First-principles data

[LAK on r2SCAN geometries] low-density amorphous InGaZnO4 (5.53 g/cm³), In atom (neighbours O at 2.02, 2.03, 2.05, 2.21 and 2.44 Å; nearest metal Ga at 3.14 Å; 4.86 Å from the defect) at an O vacancy (charge +1; the missing O was bonded to 2 In and 2 Ga; nearest metals Ga at 1.9 Å, In at 2.1 Å, Ga at 2.5 Å, In at 2.6 Å and Ga at 3.4 Å) (remark: a learned potential made the glass; this form is never the stable one in HSE06): net s spin on the atom (in its PAW sphere) = 0.004 electrons, net p spin on the atom (in its PAW sphere) = 0.003 electrons, net d spin on the atom (in its PAW sphere) = 0.000 electrons
[HSE06 on r2SCAN geometries] amorphous GaZnO_x (Ga/Zn = 5/1), O atom (neighbours Ga at 1.84 Å (which has 4 O), Ga at 1.85 Å (3 O), Zn at 2.08 Å (4 O); 2.9 Å from the defect) at an O vacancy (charge +1; the missing O was bonded to 2 Ga and 1 Zn; nearest metals Ga at 1.9 Å, Ga at 2.0 Å, Zn at 2.5 Å, Ga at 3.0 Å and Ga at 3.2 Å) (remark: a learned potential made the glass; this form is never the stable one in HSE06): net s spin on the atom (in its PAW sphere) = 0.010 electrons, net p spin on the atom (in its PAW sphere) = 0.094 electrons
[LAK on r2SCAN geometries] amorphous mixed oxide of indium, gallium and zinc in the atomic proportions 2:1:2, In atom (neighbours O at 2.05, 2.07, 2.11 and 2.12 Å; nearest metal Zn at 2.95 Å; 2.16 Å from the defect) at an O vacancy (charge +1; the missing O was bonded to 3 In; nearest metals In at 2.1 Å, In at 2.2 Å, In at 2.6 Å, In at 3.3 Å and Zn at 3.5 Å) (remark: a learned potential made the glass; this form is never the stable one in HSE06): net s spin on the atom (in its PAW sphere) = 0.012 electrons, net p spin on the atom (in its PAW sphere) = 0.007 electrons, net d spin on the atom (in its PAW sphere) = 0.005 electrons
[r²SCAN] amorphous In-Ga-Zn oxide (In:Ga:Zn = 1:2:1), O atom (neighbours Ga at 1.94 Å (which has 5 O), Zn at 2.05 Å (4 O), Zn at 2.15 Å (4 O), In at 2.34 Å (6 O); 2.47 Å from the defect) at interstitial H (charge 0; as H on metal; nearest metals Zn at 1.7 Å, Ga at 2.5 Å, Ga at 2.8 Å, Ga at 2.9 Å and In at 2.9 Å) (remark: a learned potential made the glass; this form is never the stable one in HSE06): net s spin on the atom (in its PAW sphere) = 0.004 electrons, net p spin on the atom (in its PAW sphere) = 0.102 electrons
[r²SCAN] amorphous mixed oxide of indium, gallium and zinc in the atomic proportions 1:3:6, O atom (neighbours Ga at 1.82 Å (which has 4 O), Zn at 1.89 Å (4 O), Zn at 1.92 Å (4 O); 3.0 Å from the defect) at an O vacancy (charge +1; the missing O was bonded to 1 Ga and 2 Zn; nearest metals Zn at 1.8 Å, Ga at 1.8 Å, Ga at 2.8 Å, Zn at 2.9 Å and Zn at 3.4 Å) (remark: a learned potential made the glass; it may ionize in a larger cell; this form is never the stable one in HSE06): net s spin on the atom (in its PAW sphere) = 0.003 electrons, net p spin on the atom (in its PAW sphere) = 0.037 electrons
[LAK on r2SCAN geometries] amorphous Ga2O3, Ga atom (neighbours O at 1.78, 1.88, 1.91 and 1.94 Å; nearest metal Ga at 2.79 Å; 1.91 Å from the defect) at an O vacancy (charge +1; the missing O was bonded to 3 Ga; nearest metals Ga at 1.8 Å, Ga at 1.8 Å, Ga at 1.9 Å, Ga at 3.4 Å and Ga at 3.5 Å) (remark: a learned potential made the glass; this form is never the stable one in HSE06): net s spin on the atom (in its PAW sphere) = 0.000 electrons, net p spin on the atom (in its PAW sphere) = 0.003 electrons, net d spin on the atom (in its PAW sphere) = 0.008 electrons
[LAK on r2SCAN geometries] amorphous mixed oxide of indium, gallium and zinc in the atomic proportions 4:1:1, O atom (neighbours Ga at 1.82 Å (which has 3 O), In at 2.15 Å (5 O), In at 2.24 Å (6 O), In at 2.37 Å (6 O); 4.18 Å from the defect) at an O vacancy holding one H (charge 0; as H on metal; the missing O was bonded to 3 In and 1 Ga; nearest metals In at 2.1 Å, In at 2.4 Å, Ga at 2.6 Å, In at 3.0 Å and In at 3.0 Å) (remark: a learned potential made the glass; this form is never the stable one in HSE06): net s spin on the atom (in its PAW sphere) = 0.004 electrons, net p spin on the atom (in its PAW sphere) = 0.055 electrons
[HSE06 on r2SCAN geometries] amorphous In-Ga-Zn oxide (In:Ga:Zn = 3:1:2), In atom (neighbours O at 2.08, 2.10, 2.13, 2.16, 2.21 and 2.47 Å; nearest metal In at 3.12 Å; 5.01 Å from the defect) at an O vacancy (charge +1; the missing O was bonded to 2 In, 1 Ga and 1 Zn; nearest metals In at 1.7 Å, In at 1.9 Å, Ga at 2.2 Å, Zn at 3.0 Å and Ga at 3.4 Å) (remark: a learned potential made the glass; it may ionize in a larger cell; this form is never the stable one in HSE06): net s spin on the atom (in its PAW sphere) = 0.002 electrons, net p spin on the atom (in its PAW sphere) = 0.001 electrons, net d spin on the atom (in its PAW sphere) = 0.001 electrons
[HSE06 on r2SCAN geometries] amorphous mixed oxide of indium, gallium and zinc in the atomic proportions 5:1:6, H atom (neighbours In at 1.80 Å (which has 4 O), In at 2.22 Å (5 O); nearest O at 2.63 and 2.67 Å) at an O vacancy holding one H (charge 0; as H on metal; the missing O was bonded to 3 In and 1 Ga; nearest metals In at 2.2 Å, Ga at 2.5 Å, In at 2.7 Å, In at 2.9 Å and Zn at 3.4 Å) (remark: a learned potential made the glass; it may ionize in a larger cell; this form is never the stable one in HSE06): net s spin on the atom (in its PAW sphere) = 0.002 electrons
[r²SCAN] amorphous mixed oxide of indium, gallium and zinc in the atomic proportions 1:1:2, In atom (neighbours O at 2.04, 2.11, 2.13, 2.16 and 2.21 Å; nearest metal Ga at 2.99 Å; 4.44 Å from the defect) at an O vacancy (charge +1; the missing O was bonded to 2 Ga and 1 Zn; nearest metals Ga at 1.6 Å, Ga at 2.0 Å, Zn at 2.3 Å, Zn at 3.5 Å and Ga at 3.6 Å) (remark: a learned potential made the glass; this form is never the stable one in HSE06): net s spin on the atom (in its PAW sphere) = 0.002 electrons, net p spin on the atom (in its PAW sphere) = 0.001 electrons, net d spin on the atom (in its PAW sphere) = 0.000 electrons
[LAK on r2SCAN geometries] amorphous InGaO_x (In/Ga = 1/5), In atom (neighbours O at 2.07, 2.09, 2.10, 2.17 and 2.34 Å; nearest metal Ga at 3.26 Å; 5.02 Å from the defect) at an O vacancy (charge +1; the missing O was bonded to 1 In and 2 Ga; nearest metals Ga at 1.5 Å, Ga at 2.5 Å, In at 2.6 Å, In at 3.4 Å and Ga at 3.6 Å) (remark: a learned potential made the glass; this form is never the stable one in HSE06): net s spin on the atom (in its PAW sphere) = 0.003 electrons, net p spin on the atom (in its PAW sphere) = 0.003 electrons, net d spin on the atom (in its PAW sphere) = 0.001 electrons
[r²SCAN] amorphous mixed oxide of indium, gallium and zinc in the atomic proportions 1:3:2, In atom (neighbours O at 2.13, 2.16, 2.17 and 2.17 Å; nearest metal Ga at 3.03 Å; 2.0 Å from the defect) with the most spin in its sphere at an O vacancy (charge +1; the missing O was bonded to 2 In and 2 Zn; nearest metals In at 2.0 Å, Zn at 2.1 Å, Zn at 2.3 Å, In at 2.8 Å and Zn at 3.2 Å) (remark: a learned potential made the glass; this form is never the stable one in HSE06): net s spin on the atom (in its PAW sphere) = 0.117 electrons, net p spin on the atom (in its PAW sphere) = 0.070 electrons, net d spin on the atom (in its PAW sphere) = 0.008 electrons